Relaxed structures from a DFT study of interstitial H near the interface of orthorhombic Hf0.5Zr0.5O2(100) on amorphous Al2O3

They can include metastable forms and reference structures, such as a clean host or a free molecule. Learned potentials proposed many of the starting structures, and made any amorphous part.

A periodic cell (Al54HHf25O181Zr25, charge -1), relaxed in r2SCAN:
286
Lattice="11.3069 0 0 0.0483 11.343 0 0 0 24.4208" pbc="T T T"
O 7.046 4.012 0.005
O 2.39 5.834 0.016
O 6.199 1.606 0.079
O 3.609 8.19 0.094
O 7.577 8.695 0.113
O 4.495 10.781 0.085
O 1.37 3.396 0.167
O 8.665 6.134 0.159
O 4.644 4.436 0.428
O 10.095 10.08 0.377
O 9.001 2.184 0.516
O 11.141 6.451 0.522
O 1.817 10.986 0.529
Zr 6.437 11.105 0.923
Zr 4.151 6.367 1.03
Zr 1.922 1.649 1.136
Zr 8.845 4.261 1.1
Zr 11.109 8.316 1.209
Hf 1.083 5.063 1.431
Hf 3.257 9.725 1.449
Hf 9.884 0.617 1.544
Hf 5.566 3.027 1.487
Hf 7.548 7.198 1.486
O 3.795 1.784 1.829
O 8.18 10.941 1.961
O 10.631 4.043 2.074
O 1.551 8.586 2.063
O 5.927 6.172 2.254
O 9.466 7.919 2.427
O 0.424 1.137 2.494
O 5.096 10.206 2.46
O 7.335 3.407 2.569
O 2.813 5.636 2.562
O 6.09 1.195 2.715
O 3.871 8 2.728
O 1.639 3.39 2.784
O 8.373 5.673 2.789
O 10.585 10.275 2.86
O 0.388 6.385 3.117
O 7.106 8.535 3.103
O 2.651 10.917 3.134
O 9.403 1.739 3.233
O 4.905 3.898 3.282
Zr 4.355 0.636 3.714
Zr 8.812 9.655 3.695
Zr 11.143 2.896 3.769
Zr 2.129 7.422 3.783
Zr 6.599 5.129 3.863
Hf 7.568 1.843 4.08
Hf 3.082 4.087 4.116
Hf 9.884 6.37 4.06
Hf 5.335 8.65 4.074
Hf 0.812 10.895 4.096
O 3.171 2.01 4.632
O 0.946 8.855 4.648
O 7.726 11.111 4.632
O 9.999 4.334 4.668
O 5.445 6.613 4.713
O 0.155 1.278 5.137
O 9.222 8.096 5.094
O 4.699 10.384 5.123
O 6.95 3.531 5.209
O 2.418 5.826 5.152
O 5.807 1.303 5.378
O 1.312 3.554 5.41
O 8.099 5.836 5.385
O 3.559 8.128 5.383
O 10.372 10.37 5.437
O 8.848 2.018 5.845
O 11.125 6.558 5.822
O 6.63 8.847 5.809
O 2.09 11.075 5.848
O 4.338 4.285 5.87
Zr 1.959 1.789 6.403
Zr 8.756 4.088 6.417
Zr 4.234 6.366 6.414
Zr 11.018 8.627 6.398
Zr 6.518 10.9 6.386
Hf 9.994 0.612 6.725
Hf 0.975 5.145 6.726
Hf 7.775 7.422 6.711
Hf 3.272 9.695 6.739
Hf 5.508 2.874 6.75
O 3.796 1.705 7.304
O 10.594 3.977 7.31
O 6.094 6.25 7.261
O 1.55 8.571 7.297
O 8.328 10.814 7.315
O 2.742 5.655 7.735
O 0.465 1.106 7.752
O 7.275 3.408 7.789
O 9.532 7.95 7.771
O 5.061 10.198 7.808
O 6.161 1.151 8.044
O 8.466 5.67 7.998
O 3.916 7.953 8.008
O 10.664 10.198 8.038
O 1.624 3.385 8.061
O 9.412 1.758 8.5
O 4.909 3.971 8.508
O 0.385 6.287 8.464
O 7.173 8.506 8.463
O 2.696 10.797 8.511
Zr 4.399 0.583 9.05
Zr 6.633 5.163 9.025
Zr 2.133 7.387 9.017
Zr 11.117 2.865 9.061
Zr 8.855 9.716 9.084
Hf 0.834 10.825 9.302
Hf 7.613 1.862 9.426
Hf 3.104 4.014 9.369
Hf 9.893 6.396 9.357
Hf 5.395 8.584 9.408
O 5.374 6.54 9.835
O 3.198 1.97 9.943
O 0.939 8.813 9.921
O 10.069 4.368 10.004
O 7.72 11.18 9.976
O 0.197 1.19 10.329
O 2.445 5.732 10.26
O 7.008 3.588 10.385
O 9.313 8.117 10.426
O 4.752 10.333 10.522
O 8.067 5.895 10.558
O 10.31 10.442 10.638
O 5.743 1.352 10.723
O 1.313 3.481 10.735
O 3.529 8.068 10.674
O 6.798 8.901 11.014
O 8.894 2.027 11.18
O 4.364 4.239 11.235
O 11.128 6.611 11.195
O 2.118 10.918 11.201
Zr 1.893 1.558 11.547
Zr 8.634 4.176 11.672
Zr 4.112 6.282 11.651
Zr 11.073 8.764 11.657
Zr 6.53 10.872 11.712
Hf 0.813 5.06 11.902
Hf 7.896 7.432 11.972
Hf 3.405 9.549 12.12
Hf 10.025 0.625 12.176
Hf 5.357 2.752 12.213
O 5.921 6.85 12.348
O 10.463 4.127 12.672
O 2.359 5.943 12.745
O 8.459 10.692 12.711
O 3.442 1.985 12.771
O 1.519 8.546 12.799
O 0.4 1.647 12.954
O 7.107 3.409 12.992
O 8.333 5.728 13.118
O 9.689 8.099 13.142
O 11.129 10.37 13.118
O 6.129 0.935 13.224
O 5.213 9.811 13.194
O 3.828 7.721 13.444
O 7.396 8.282 13.836
O 9.432 1.981 13.927
O 1.379 3.887 13.916
Al 5.64 7.816 13.898
O 2.878 10.465 13.902
Al 10.976 2.986 13.965
O 4.425 3.829 14.138
Al 2.119 7.178 14.062
Al 8.686 9.527 14.09
Al 2.909 2.922 14.19
Al 1.21 9.933 14.201
Al 7.925 2.743 14.384
O 0.32 6.385 14.477
Al 7.695 5.759 14.767
O 5.942 6.102 14.8
Al 10.192 7.375 14.757
Al 6.408 0.356 14.856
Al 4.223 9.969 15.01
Al 4.483 5.197 15.21
O 1.589 8.444 15.297
O 7.79 10.578 15.269
O 8.108 4.159 15.433
Al 0.981 4.978 15.413
O 2.769 5.841 15.354
O 10.046 9.078 15.406
O 6.986 1.844 15.518
O 5.281 8.545 15.493
O 2.359 2.123 15.555
O 10.819 3.88 15.603
O 0.779 11.001 15.632
O 8.927 6.629 15.744
O 5.019 0 15.811
Al 1.657 0.925 16.509
O 3.244 9.953 16.525
Al 11.021 9.994 16.593
Al 9.384 4.001 16.676
O 4.45 4.909 16.962
Al 6.126 8.166 17.001
Al 2.217 8.659 16.961
Al 8.214 10.325 16.969
Al 7.322 2.014 17.215
O 1.182 5.249 17.227
O 9.075 2.341 17.286
O 7.861 8.651 17.33
O 6.652 6.481 17.424
O 9.815 10.924 17.447
Al 2.933 5.682 17.504
Al 4.338 11.014 17.499
O 0.462 1.406 17.74
Al 8.56 6.907 17.699
O 7.296 0.314 17.757
O 3.105 7.404 17.776
O 0.726 9.205 17.812
O 2.789 0.653 17.852
O 6.443 3.248 17.939
Al 5.941 4.894 17.925
O 5.349 9.435 17.923
O 8.983 5.096 17.993
Al 10.11 1.216 18.221
O 10.342 7.175 18.233
Al 0.223 5.877 18.595
O 5.057 0.296 19.012
Al 1.64 1.109 19.169
O 3.099 5.372 19.318
Al 0.036 8.369 19.299
Al 6.899 0.116 19.474
O 1.209 7.036 19.478
Al 4.997 9.252 19.611
O 1.654 2.857 19.713
O 10.857 4.738 19.749
O 5.855 4.997 19.684
O 8.006 6.837 19.707
O 10.17 2.135 19.772
Al 3.043 7.285 19.788
O 3.213 9.253 19.802
O 4.991 7.516 19.899
O 8.76 0.187 20.034
Al 9.048 5.153 19.958
O 0.519 11.223 19.969
O 9.818 8.933 20.108
Al 3.028 3.889 20.24
O 6.794 1.653 20.343
O 4.433 2.849 20.263
O 8.106 3.726 20.321
Al 4.441 1.101 20.441
Al 0.074 3.212 20.413
Al 6.25 3.406 20.426
Al 6.33 6.507 20.369
O 6.426 10.022 20.354
O 2.756 0.578 20.511
Al 8.578 1.996 20.646
Al 2.054 10.269 20.744
Al 10.248 10.605 20.666
O 0.802 8.985 20.965
Al 8.944 7.715 21.16
O 9.4 6.007 21.535
O 2.929 7.309 21.752
O 2.426 4.245 21.899
O 5.018 0.315 21.958
O 7.795 8.768 22.049
O 0.167 2.714 22.111
O 6.607 6.318 22.078
Al 6.351 10.3 22.108
O 6.136 3.533 22.235
O 8.674 2.088 22.419
Al 0.383 8.051 22.398
O 2.803 10.128 22.405
O 10.281 10.61 22.416
O 0.579 6.302 22.482
O 5.331 8.896 22.565
Al 2.319 5.878 22.667
H 4.304 5.594 22.765
Al 3.616 8.584 22.795
Al 1.736 2.964 22.913
O 9.941 7.985 22.861
Al 3.658 0.163 23.104
Al 6.648 7.789 23.127
Al 7.19 2.566 23.337
Al 5.821 5.035 23.307
Al 10.127 5.994 23.272
O 2.724 1.608 23.39
Al 10.146 2.452 23.424
Al 8.882 9.602 23.399
O 7.438 10.886 23.403
O 10.035 4.218 23.754
O 0.839 8.947 23.817
Al 0.258 10.679 23.811
O 11.145 1.094 24.23
O 5.954 6.715 24.367

A periodic cell (Al54HHf25O181Zr25, charge -1), relaxed in r2SCAN:
286
Lattice="11.3069 0 0 0.0483 11.343 0 0 0 24.4208" pbc="T T T"
O 7.568 8.64 0.047
O 6.187 1.607 0.114
O 7.113 3.959 0.053
O 3.541 8.219 0.089
O 4.481 10.774 0.097
O 1.403 3.418 0.162
O 4.662 4.438 0.176
O 8.606 6.132 0.17
O 10.063 10.095 0.364
O 8.937 2.17 0.453
O 11.133 6.448 0.507
O 1.807 10.994 0.51
Zr 6.393 11.119 0.962
Zr 1.917 1.653 1.138
Zr 8.852 4.306 1.15
Zr 4.241 6.485 1.091
Zr 11.066 8.322 1.21
Hf 1.122 5.085 1.407
Hf 9.854 0.625 1.533
Hf 5.539 3.114 1.452
Hf 7.404 7.242 1.503
H 5.594 8.011 1.477
Hf 3.225 9.729 1.458
O 3.79 1.817 1.797
O 10.655 4.025 2.042
O 8.158 10.926 1.959
O 5.962 5.827 2.123
O 1.493 8.614 2.067
O 9.455 7.935 2.443
O 0.403 1.153 2.478
O 2.837 5.633 2.541
O 5.063 10.238 2.499
O 7.345 3.396 2.583
O 6.077 1.205 2.701
O 1.639 3.399 2.775
O 8.356 5.705 2.805
O 3.758 8.03 2.789
O 10.574 10.3 2.845
O 0.371 6.366 3.102
O 2.626 10.969 3.113
O 9.39 1.744 3.214
O 7.141 8.495 3.209
O 4.883 3.818 3.295
Zr 4.349 0.667 3.71
Zr 8.821 9.661 3.711
Zr 11.14 2.906 3.757
Zr 2.065 7.419 3.805
Zr 6.602 5.092 3.885
Hf 5.309 8.668 4.048
Hf 7.553 1.839 4.066
Hf 3.072 4.088 4.108
Hf 9.86 6.39 4.059
Hf 0.8 10.914 4.084
O 3.139 2.012 4.636
O 5.407 6.598 4.619
O 7.703 11.106 4.629
O 9.985 4.339 4.65
O 0.925 8.876 4.651
O 0.142 1.286 5.128
O 2.412 5.824 5.147
O 9.215 8.104 5.12
O 4.674 10.399 5.126
O 6.949 3.519 5.213
O 5.791 1.307 5.37
O 1.298 3.561 5.404
O 8.096 5.837 5.392
O 3.555 8.128 5.396
O 10.35 10.377 5.426
O 8.844 2.017 5.835
O 11.138 6.572 5.81
O 6.578 8.834 5.828
O 2.071 11.075 5.847
O 4.344 4.29 5.859
Zr 1.947 1.79 6.398
Zr 8.757 4.085 6.414
Zr 4.232 6.372 6.39
Zr 11.007 8.638 6.404
Zr 6.501 10.896 6.378
Hf 9.981 0.615 6.719
Hf 5.498 2.873 6.748
Hf 0.973 5.151 6.72
Hf 7.766 7.431 6.708
Hf 3.266 9.699 6.734
O 6.087 6.244 7.233
O 3.788 1.707 7.302
O 10.591 3.981 7.304
O 1.543 8.575 7.296
O 8.316 10.806 7.309
O 0.453 1.109 7.747
O 2.746 5.661 7.72
O 7.27 3.407 7.782
O 9.529 7.948 7.778
O 5.053 10.2 7.814
O 6.155 1.15 8.036
O 8.459 5.671 7.996
O 3.911 7.956 8.008
O 10.656 10.199 8.031
O 1.62 3.387 8.055
O 9.403 1.76 8.493
O 4.906 3.968 8.504
O 0.383 6.284 8.46
O 7.169 8.497 8.467
O 2.69 10.803 8.51
Zr 4.395 0.582 9.045
Zr 6.63 5.162 9.015
Zr 2.132 7.385 9.009
Zr 11.114 2.862 9.054
Zr 8.849 9.712 9.08
Hf 0.828 10.82 9.296
Hf 7.605 1.861 9.418
Hf 3.101 4.011 9.362
Hf 9.889 6.395 9.352
Hf 5.386 8.583 9.404
O 5.37 6.536 9.826
O 3.195 1.969 9.94
O 0.935 8.809 9.916
O 10.066 4.365 9.999
O 7.714 11.176 9.97
O 0.192 1.185 10.323
O 2.443 5.728 10.252
O 7.007 3.588 10.375
O 9.308 8.113 10.426
O 4.745 10.332 10.525
O 8.064 5.89 10.553
O 10.306 10.436 10.631
O 5.739 1.351 10.714
O 1.308 3.476 10.726
O 3.526 8.065 10.673
O 6.79 8.894 11.015
O 8.888 2.021 11.174
O 4.359 4.231 11.233
O 11.125 6.606 11.191
O 2.112 10.91 11.2
Zr 1.891 1.552 11.538
Zr 4.109 6.276 11.644
Zr 8.632 4.169 11.662
Zr 11.071 8.758 11.65
Zr 6.528 10.866 11.702
Hf 0.809 5.053 11.895
Hf 7.89 7.423 11.966
Hf 3.403 9.544 12.12
Hf 10.023 0.618 12.168
Hf 5.349 2.743 12.212
O 5.917 6.836 12.345
O 10.461 4.116 12.667
O 2.356 5.935 12.74
O 8.456 10.683 12.703
O 3.437 1.967 12.77
O 1.515 8.539 12.797
O 0.403 1.634 12.947
O 7.103 3.4 12.985
O 8.334 5.716 13.114
O 9.686 8.086 13.135
O 11.122 10.36 13.117
O 6.121 0.923 13.211
O 5.213 9.801 13.203
O 3.827 7.71 13.443
O 7.395 8.268 13.831
O 9.438 1.966 13.912
O 1.379 3.877 13.905
Al 5.64 7.803 13.897
O 2.875 10.454 13.903
Al 10.98 2.972 13.955
O 4.419 3.806 14.133
Al 2.117 7.168 14.056
Al 8.69 9.511 14.076
Al 2.901 2.901 14.188
Al 1.206 9.924 14.196
Al 7.932 2.727 14.366
O 0.318 6.37 14.476
Al 10.186 7.355 14.745
Al 6.41 0.329 14.837
Al 7.698 5.731 14.762
O 5.945 6.08 14.796
Al 4.224 9.956 15.008
Al 4.482 5.179 15.197
O 1.592 8.433 15.295
O 7.788 10.548 15.257
O 8.124 4.132 15.429
Al 0.98 4.959 15.405
O 2.768 5.827 15.351
O 10.049 9.054 15.4
O 7.012 1.808 15.491
O 5.276 8.524 15.497
O 2.331 2.12 15.558
O 10.826 3.852 15.6
O 0.777 10.987 15.633
O 8.923 6.612 15.739
O 5.069 11.335 15.8
Al 1.635 0.92 16.516
O 3.249 9.945 16.527
Al 11.025 9.967 16.587
Al 9.396 3.955 16.682
O 4.445 4.882 16.947
Al 6.117 8.144 17.008
Al 2.226 8.648 16.953
Al 8.216 10.292 16.953
Al 7.338 1.976 17.186
O 1.181 5.231 17.222
O 9.085 2.302 17.312
O 7.855 8.621 17.328
O 6.649 6.449 17.424
O 9.815 10.885 17.435
Al 2.934 5.668 17.48
Al 4.341 11.02 17.49
O 7.287 0.28 17.729
Al 8.568 6.881 17.675
O 2.785 0.653 17.848
O 0.446 1.379 17.765
O 3.113 7.389 17.763
O 0.738 9.189 17.813
O 6.447 3.213 17.873
Al 5.941 4.846 17.898
O 5.354 9.437 17.922
O 9.018 5.076 17.986
O 10.348 7.169 18.233
Al 10.09 1.157 18.279
Al 0.225 5.866 18.585
O 5.059 0.322 19
Al 1.64 1.106 19.171
O 3.123 5.358 19.3
Al 0.054 8.351 19.297
Al 6.89 0.119 19.444
O 1.229 7.014 19.472
Al 5.01 9.232 19.609
O 1.689 2.865 19.74
O 5.86 4.932 19.659
O 8.008 6.814 19.682
O 10.216 2.15 19.795
O 10.871 4.76 19.779
Al 3.069 7.25 19.769
O 5.009 7.49 19.842
O 3.23 9.214 19.831
O 8.823 0.208 19.927
Al 9.058 5.146 19.956
O 0.528 11.199 19.971
O 9.833 8.918 20.114
O 6.832 1.634 20.343
O 4.457 2.84 20.335
O 8.123 3.717 20.304
Al 3.067 3.897 20.251
Al 6.327 6.461 20.299
O 6.426 10.037 20.346
Al 0.104 3.231 20.425
O 2.757 0.558 20.5
Al 4.436 1.085 20.451
Al 6.285 3.379 20.483
Al 8.613 2.001 20.629
Al 2.06 10.252 20.742
Al 10.255 10.6 20.651
O 0.826 8.95 20.962
Al 8.919 7.709 21.131
O 9.331 6.005 21.555
O 3.045 7.184 21.785
O 2.534 4.317 21.939
O 5.002 0.293 21.961
O 6.465 6.232 22.015
O 7.744 8.721 22
O 0.236 2.784 22.129
Al 6.326 10.29 22.109
O 6.26 3.479 22.286
O 8.758 2.055 22.388
O 0.484 6.355 22.442
Al 0.285 8.11 22.402
O 2.791 10.11 22.403
O 10.277 10.59 22.397
O 5.306 8.877 22.546
Al 2.151 5.922 22.671
Al 3.595 8.565 22.796
Al 1.815 3.002 22.922
O 9.874 7.996 22.875
Al 3.646 0.145 23.114
Al 6.612 7.743 23.075
Al 10.048 6.011 23.302
O 2.738 1.608 23.379
Al 7.34 2.467 23.445
Al 10.191 2.483 23.415
Al 6.037 4.938 23.378
Al 8.836 9.58 23.401
O 7.425 10.877 23.389
O 10.018 4.234 23.762
O 0.801 8.96 23.813
Al 0.235 10.693 23.812
O 11.138 1.112 24.228
O 5.92 6.585 24.228
O 2.446 5.873 24.394

A periodic cell (Al54HHf25O181Zr25, charge -1), relaxed in r2SCAN:
286
Lattice="11.3069 0 0 0.0483 11.343 0 0 0 24.4208" pbc="T T T"
O 6.168 1.55 0.093
O 7.086 3.925 0.056
O 3.551 8.179 0.098
O 4.416 10.796 0.128
O 1.385 3.396 0.164
O 4.688 4.48 0.22
O 8.607 6.054 0.173
O 10.088 10.092 0.352
O 8.936 2.158 0.462
O 11.116 6.471 0.482
O 1.77 10.974 0.526
Zr 4.158 6.413 1.033
Zr 6.353 11 1.01
Zr 1.891 1.628 1.137
Zr 8.83 4.282 1.143
H 6.054 8.925 1.068
Zr 11.07 8.335 1.212
Hf 5.529 3.019 1.437
Hf 1.063 5.076 1.396
Hf 9.835 0.612 1.522
Hf 7.481 7.351 1.475
Hf 3.234 9.725 1.47
O 3.763 1.83 1.817
O 8.152 10.892 1.969
O 10.632 4.052 2.054
O 1.516 8.606 2.06
O 5.889 6.206 2.211
O 9.421 7.958 2.419
O 0.368 1.166 2.478
O 2.775 5.662 2.514
O 7.286 3.433 2.567
O 4.995 10.286 2.596
O 6.052 1.225 2.721
O 3.835 8.023 2.742
O 1.608 3.415 2.78
O 8.325 5.726 2.78
O 10.567 10.291 2.848
O 0.341 6.415 3.086
O 2.589 10.987 3.111
O 9.352 1.758 3.202
O 4.854 3.948 3.21
O 7.114 8.523 3.243
Zr 4.325 0.672 3.736
Zr 8.799 9.688 3.73
Zr 11.114 2.912 3.759
Zr 6.567 5.162 3.829
Zr 2.084 7.44 3.775
Hf 9.836 6.399 4.048
Hf 7.528 1.874 4.075
Hf 3.051 4.108 4.096
Hf 5.297 8.683 4.104
Hf 0.779 10.92 4.087
O 3.124 2.05 4.635
O 9.954 4.354 4.639
O 0.916 8.879 4.643
O 7.685 11.139 4.642
O 5.4 6.626 4.695
O 0.117 1.297 5.128
O 2.39 5.841 5.127
O 9.203 8.113 5.112
O 6.91 3.566 5.193
O 4.652 10.421 5.177
O 5.771 1.334 5.376
O 1.266 3.576 5.4
O 8.066 5.862 5.376
O 3.525 8.149 5.387
O 10.328 10.388 5.428
O 8.815 2.042 5.834
O 4.307 4.3 5.849
O 11.104 6.576 5.807
O 2.054 11.095 5.848
O 6.573 8.868 5.855
Zr 1.928 1.812 6.397
Zr 8.724 4.114 6.4
Zr 4.208 6.383 6.402
Zr 10.992 8.644 6.394
Zr 6.484 10.929 6.397
Hf 9.959 0.634 6.717
Hf 5.476 2.902 6.742
Hf 0.943 5.163 6.713
Hf 7.747 7.442 6.709
Hf 3.246 9.719 6.746
O 3.768 1.723 7.301
O 10.562 3.995 7.298
O 6.066 6.262 7.251
O 1.523 8.587 7.295
O 8.301 10.828 7.316
O 0.432 1.124 7.742
O 2.714 5.671 7.718
O 7.249 3.426 7.777
O 9.511 7.964 7.773
O 5.04 10.212 7.835
O 6.136 1.169 8.035
O 1.597 3.4 8.05
O 8.44 5.688 7.989
O 3.891 7.969 8.005
O 10.64 10.214 8.027
O 9.384 1.773 8.49
O 4.883 3.991 8.498
O 0.361 6.299 8.456
O 7.158 8.508 8.476
O 2.671 10.82 8.511
Zr 4.378 0.6 9.048
Zr 11.092 2.878 9.048
Zr 6.612 5.179 9.015
Zr 2.111 7.398 9.007
Zr 8.835 9.726 9.079
Hf 9.87 6.41 9.347
Hf 0.806 10.836 9.293
Hf 7.589 1.875 9.417
Hf 3.078 4.026 9.357
Hf 5.371 8.6 9.405
O 5.35 6.551 9.827
O 3.176 1.987 9.935
O 0.92 8.825 9.914
O 10.044 4.38 9.992
O 7.7 11.191 9.969
O 0.175 1.202 10.319
O 2.425 5.743 10.25
O 6.987 3.6 10.374
O 9.295 8.128 10.426
O 8.047 5.905 10.547
O 4.729 10.348 10.53
O 10.294 10.45 10.629
O 5.723 1.364 10.71
O 1.29 3.492 10.721
O 3.51 8.08 10.67
O 6.774 8.908 11.016
O 8.874 2.034 11.17
O 4.343 4.247 11.225
O 11.112 6.62 11.186
O 2.096 10.925 11.199
Zr 1.876 1.567 11.534
Zr 4.099 6.291 11.639
Zr 11.06 8.771 11.649
Zr 8.62 4.184 11.657
Zr 6.516 10.88 11.701
Hf 0.8 5.07 11.891
Hf 7.881 7.438 11.963
Hf 3.393 9.561 12.116
Hf 10.009 0.631 12.166
Hf 5.34 2.762 12.203
O 5.909 6.848 12.34
O 10.452 4.13 12.659
O 2.349 5.947 12.736
O 8.447 10.691 12.701
O 3.43 1.978 12.757
O 1.506 8.551 12.794
O 0.39 1.644 12.944
O 7.093 3.416 12.977
O 8.327 5.731 13.104
O 9.683 8.097 13.138
O 11.111 10.372 13.118
O 6.122 0.939 13.208
O 5.206 9.816 13.202
O 3.82 7.724 13.439
O 7.39 8.278 13.829
O 9.425 1.979 13.904
Al 10.969 2.986 13.945
O 1.374 3.883 13.896
Al 5.635 7.81 13.893
O 2.869 10.466 13.9
O 4.418 3.819 14.119
Al 2.113 7.178 14.052
Al 8.689 9.52 14.074
Al 2.9 2.914 14.176
Al 1.201 9.933 14.191
Al 7.917 2.736 14.358
O 0.317 6.377 14.472
Al 10.188 7.365 14.748
Al 6.412 0.335 14.832
Al 7.692 5.748 14.753
O 5.939 6.091 14.787
Al 4.227 9.961 14.996
Al 4.483 5.185 15.193
O 2.768 5.83 15.345
O 1.588 8.44 15.29
O 7.797 10.561 15.259
O 8.111 4.146 15.411
Al 0.981 4.965 15.397
O 10.05 9.063 15.406
O 7.003 1.818 15.489
O 5.281 8.532 15.49
O 2.351 2.129 15.55
O 10.82 3.868 15.585
O 0.78 10.995 15.63
O 8.924 6.615 15.734
O 5.073 11.336 15.794
Al 1.656 0.924 16.501
O 3.257 9.939 16.517
Al 11.038 9.97 16.588
Al 9.384 3.978 16.654
O 4.451 4.883 16.942
Al 2.237 8.641 16.945
Al 6.128 8.151 16.996
Al 8.232 10.3 16.954
Al 7.337 1.982 17.182
O 1.187 5.217 17.216
O 9.088 2.319 17.268
O 7.866 8.63 17.325
O 6.651 6.457 17.412
O 9.833 10.903 17.44
Al 2.936 5.656 17.479
Al 4.35 11.017 17.482
O 7.314 0.29 17.735
O 0.474 1.407 17.745
Al 8.569 6.882 17.679
O 2.79 0.638 17.836
O 3.114 7.377 17.761
O 0.751 9.183 17.804
O 6.455 3.224 17.871
Al 5.946 4.855 17.899
O 5.355 9.431 17.917
O 9.004 5.071 17.977
Al 10.119 1.2 18.206
O 10.361 7.151 18.218
Al 0.227 5.845 18.581
O 5.071 0.35 18.964
Al 1.659 1.088 19.166
O 3.124 5.339 19.299
Al 0.072 8.34 19.281
Al 6.886 0.112 19.444
O 1.231 6.99 19.471
Al 5.003 9.205 19.598
O 1.681 2.84 19.74
O 5.875 4.938 19.662
O 8.017 6.802 19.665
O 10.191 2.101 19.771
O 10.862 4.721 19.754
Al 3.071 7.232 19.765
O 3.23 9.193 19.819
Al 9.05 5.117 19.941
O 5.012 7.47 19.853
O 8.76 0.166 20.002
O 0.544 11.194 19.962
O 9.855 8.922 20.061
Al 3.058 3.873 20.246
O 4.455 2.835 20.329
O 8.122 3.684 20.298
Al 6.344 6.46 20.317
O 6.374 10.045 20.336
Al 4.472 1.078 20.446
O 6.796 1.627 20.354
Al 0.083 3.19 20.405
O 2.787 0.539 20.492
Al 6.276 3.381 20.485
Al 8.588 1.96 20.633
Al 10.254 10.598 20.625
Al 2.076 10.239 20.737
O 0.85 8.936 20.944
Al 8.956 7.703 21.093
O 9.319 5.971 21.534
O 3.051 7.165 21.793
O 2.525 4.278 21.935
O 7.748 8.725 21.893
O 5.019 0.287 21.973
O 6.481 6.223 22.04
O 0.208 2.752 22.11
Al 6.345 10.263 22.104
O 6.236 3.5 22.288
O 8.721 2.032 22.397
O 0.489 6.315 22.418
Al 0.334 8.076 22.376
O 2.812 10.087 22.401
O 10.297 10.594 22.377
Al 2.149 5.884 22.641
O 5.335 8.859 22.57
O 9.919 7.989 22.745
Al 3.627 8.545 22.803
Al 1.779 2.973 22.917
Al 3.651 0.141 23.103
Al 6.686 7.743 23.059
Al 10.044 5.986 23.274
Al 8.908 9.566 23.321
O 2.713 1.585 23.376
Al 7.283 2.443 23.427
Al 10.165 2.461 23.412
Al 6.064 4.969 23.402
O 7.418 10.77 23.435
O 10.035 4.211 23.761
O 0.802 8.935 23.803
Al 0.25 10.683 23.808
O 11.131 1.104 24.221
O 5.919 6.668 24.272
O 7.897 8.43 24.292
O 2.414 5.821 24.367
